- GdTlS2 in R-3m, rhombohedral: r2SCAN+rVV10 mean electron effective mass 1.40 electron masses
- UTlTe2Cl in P2_1/m, monoclinic: r2SCAN+rVV10 mean electron effective mass 5.80 electron masses
- SrSnAs2O8 in C2/m, monoclinic: r2SCAN mean electron effective mass 0.47 electron masses
- C16H13N3O3 in R3: r2SCAN+rVV10 mean electron effective mass 3.20 electron masses